Computed values

Calculations on LiLa2NbO6 (R3) with RPA@r2SCAN (remark: doubtful: it includes the strain energy of another functional's geometry) yield a heat of formation of -3.2 eV atom⁻¹.
Calculations on In5P3As2 (C2) with HSE06 yield a heat of formation of -0.3 eV atom⁻¹.
With HSE06, we obtain for CaSc2Pt3 (P4/mmm) (remark: doubtful: it includes the strain energy of another functional's geometry) a heat of formation of -1.3 eV atom⁻¹.
Calculations on Ta4Nb4Mo (I4/mmm, no. 139) with PET-OMat-S (machine-learned potential) yield a heat of formation of 0.0 eV atom⁻¹.
With rVV10, we obtain for Ga2B4N5Sb (P3m1, no. 156) a heat of formation of 0.3 eV atom⁻¹.
Calculations on Co3AgCu4 (P2/m, no. 10) with r2SCAN (remark: doubtful: it includes the strain energy of another functional's geometry) yield a heat of formation of 0.2 eV atom⁻¹.
With PBEsol, we obtain for Zn4Te2SSe (Cm) a heat of formation of -0.5 eV atom⁻¹.
Calculations on InAlN2 (P-3m1) with LDA yield a heat of formation of -0.7 eV atom⁻¹.
Calculations on InTaP2O8 (C2/m, no. 12) with WC (remark: doubtful: it includes the strain energy of another functional's geometry) yield a heat of formation of -2.2 eV atom⁻¹.
With r2SCAN, we obtain for CaPb2S3 (P-3m1, no. 164) a heat of formation of -1.3 eV atom⁻¹.
Calculations on LaPdInGa2 (Imm2) with r2SCAN yield a heat of formation of -0.7 eV atom⁻¹.
With HSE06, we obtain for LiVTe2 (P63/mmc) a heat of formation of -0.6 eV atom⁻¹.
Calculations on C3H20N4S10 (Fmm2, no. 42) with LDA (remark: doubtful: it includes the strain energy of another functional's geometry) yield a heat of formation of -0.4 eV atom⁻¹.
Calculations on SrCuSeF (P4/nmm, no. 129) with r2SCAN+D3(BJ) yield a heat of formation of -2.3 eV atom⁻¹.
Calculations on Ca2AsI (P3m1, no. 156) with PBEsol yield a heat of formation of -1.4 eV atom⁻¹.
Calculations on Mn2Ni3 (R-3m, no. 166) with PET-OMat-S (machine-learned potential) yield a heat of formation of 0.0 eV atom⁻¹.